Formula & Space group & Method & Formation energy [eV atom⁻¹] \\
\hline
cubic TaNa$_{2}$SbO$_{6}$ & Fm-3m, No. 225 & PBE & -2.06 \\
monoclinic SnCaO$_{2}$F$_{2}$ & P2$_{1}$/c, No. 14 & r²SCAN+rVV10 & -2.90 \\
cubic MoSI & F-43m, No. 216 & r²SCAN+rVV10 & -0.74 \\
SrCu2O3 & Cmmm & r2SCAN & -1.54 \\